First-principles data

Compound	Symmetry	Theory	Heat of formation [eV per atom]
PdRh6Mo	P4/mmm	r²SCAN	-0.1
GdKCl4	P-1	r2SCAN+rVV10	-2.6
Am2RaCs2O7	I4/mmm	r²SCAN	-2.5
Ga2Co2V3	R-3m	r²SCAN	-0.2